First-principles data

[HSE06] Cd2Zn3S3Se2 (R3m) (remark: doubtful: it includes the strain energy of another functional's geometry): E_form = -0.81 eV/atom
[LDA] GeBiSbTe4 (Pm), sheet, 1 layer (remark: doubtful: it includes the strain energy of another functional's geometry): E_form = -0.07 eV/atom
[r²SCAN] La2Sc4Ge3O2 (I4/mmm): E_form = -1.83 eV/atom
[r²SCAN] orthorhombic Hg2CdSSe2 (Cmc2_1, orthorhombic): E_form = -0.44 eV/atom
[WC] monoclinic TaLi2O3 (C2/m, monoclinic) (remark: doubtful: it includes the strain energy of another functional's geometry): E_form = -2.40 eV/atom
[PBEsol] InLiSi2O6 clinopyroxene: E_form = -2.48 eV/atom
[PBEsol] monoclinic MnAg3F7 (Cm, monoclinic): E_form = -1.57 eV/atom
[PET-MAD-S 1.6 (machine-learned potential)] rhombohedral LuY7C3N (R3m, rhombohedral): E_form = -0.68 eV/atom
[rVV10] trigonal VZrHfS6 (P312, trigonal), 2D sheet, layer number N = 1: E_form = -1.31 eV/atom
[LDA] orthorhombic ordered Zr0.6Ti0.4N (Immm, orthorhombic) (remark: doubtful: it includes the strain energy of another functional's geometry): E_form = -2.19 eV/atom
[PET-OMat-S (machine-learned potential)] monoclinic BiTl2LaSe4 (P2/m, monoclinic): E_form = -0.95 eV/atom
[SCAN] rhombohedral Bi3Ga2AlCs3H3 (R3, rhombohedral) (remark: doubtful: it includes the strain energy of another functional's geometry): E_form = -0.33 eV/atom